Computed values

| Crystal | Case | Functional | Remark | Result |
|---|---|---|---|---|
| reaction AlH3(N(CH3)3)* → AlH2(N(CH3)3)* + H* on Al/Sc-terminated Al3Sc(111) precovered with 3.4 N(CH3)2 per nm² | slab cell with a surface area of 1.16 nm² | rev-vdW-DF2 | the layer rearranges into a higher form than its reference, and a lower one may exist | Al-H bond length in the transition state (breaking bond) 2.22 Å; magnitude of the TS imaginary frequency with the slab atoms held fixed 449 cm⁻¹; transition-state net Bader charge of the adsorbate -0.72 e; ZPE difference between transition state and initial state -0.05 eV |
| surface reaction AlH<sub>3</sub>Cl* + ZrCl<sub>3</sub>* → ZrHCl<sub>3</sub>* + AlH<sub>2</sub>Cl* on Al-terminated D0_23-ZrAl<sub>3</sub>(110) | - | rev-vdW-DF2 | - | Al-H bond length in the transition state (breaking bond) 2.06 Å; transition-state H–Zr distance for the bond being formed 3.01 Å; magnitude of the TS imaginary frequency with the slab atoms held fixed 260 cm⁻¹; transition-state net Bader charge of the adsorbate -2.26 e; ZPE difference between transition state and initial state -0.05 eV |